Simulation summary

DFT-PBEsol gives WCoCuAl (P4mm) a volume of 12.5 Å³/atom.
MACE-MPA-0 (machine-learned potential) predicts that Ti2Zn3Ga (Pmm2) (remark: without LO-TO splitting) has a top optical phonon of 262 cm-1.
r2SCAN+rVV10 predicts that Al1 Fe1 La2 O6 (I4/m) ((001) in-plane biaxial strain of +3%) (remark: not the ground state) has a largest spin moment on one atom of 4.008 μB, an energy relative to the unstrained cell of 19.58 meV/atom and a mean in-plane stress, positive in tension of 8.634 GPa.
DFT-PBEsol gives Sc2InYN4 (P4mm) an energy of formation of -1.43 eV/atom.